crystal & symmetry & theory & absorption cross section per unit volume of a small sphere in water from 400 to 700 nm [μm²/μm³] & absorption cross section per unit volume of a small sphere in water from 700 to 1350 nm [μm²/μm³] \\
\hline
Hf6ZnGa2 & P-62m & r2SCAN & 18 & 5.3 \\
SmCoGa$_4$ & Cmcm, #63 & r2SCAN & 12 & 4.5 \\